Calculated properties

crystal; symmetry; case; functional; remark; result
CuAl2; I4/mcm; stoichiometric crystal; r2SCAN + transition-state theory with r2SCAN vibrations; "this method missed its lab check on diffusion in compounds; a lower path may exist"; "Arrhenius activation energy of the basal-plane mass-transport diffusion coefficient of Cu (not the tracer coefficient) at 300 °C 2.23 eV; log10 of the mass-transport (not tracer) diffusion coefficient of Cu in cm²/s at 100 °C in the basal plane -30.2; log10 of the mass-transport (not tracer) diffusion coefficient of Cu in cm²/s at 300 °C in the basal plane -19.7; log10 of the mass-transport (not tracer) diffusion coefficient of Cu in cm²/s at 400 °C in the basal plane -16.7; pre-exponential factor of the net-transport (non-tracer) diffusion coefficient of Cu in the basal plane 0.9 cm²/s; basal-plane activation volume ΔV* of the net-transport diffusion coefficient of Cu (not the tracer coefficient) 0.72 atomic volumes"
AlCu; No. 12; Al-rich by 0.2 at.%, β = 125°; PBEsol + transition-state theory with r2SCAN vibrations; "the same calculation in r2SCAN missed its lab check on diffusion in compounds; leaves out a mechanism that could be faster; a lower path may exist"; "Ea of the net-transport (non-tracer) diffusivity of Cu along a at 300 °C 1.40 eV; base-10 logarithm of the net-transport diffusion coefficient of copper along [100], as distinct from its tracer value, in cm²/s at 100 °C -21.5; base-10 logarithm of the net-transport diffusion coefficient of copper along [100], as distinct from its tracer value, in cm²/s at 300 °C -14.8; base-10 logarithm of the net-transport diffusion coefficient of copper along [100], as distinct from its tracer value, in cm²/s at 400 °C -13.0"
Cu2Al3; P-3m1; 0.2 at.% excess Al; PBEsol + transition-state theory with r2SCAN vibrations; "the same calculation in r2SCAN missed its lab check on diffusion in compounds; a lower path may exist"; "Arrhenius activation energy of the c-axis mass-transport diffusion coefficient of Cu (not the tracer coefficient) at 300 °C 1.38 eV; log10 D_Cu (cm²/s) at 100 °C, ∥ c, net transport, not tracer -20.2; log10 D_Cu (cm²/s) at 300 °C, ∥ c, net transport, not tracer -13.8; log10 D_Cu (cm²/s) at 400 °C, ∥ c, net transport, not tracer -12.0"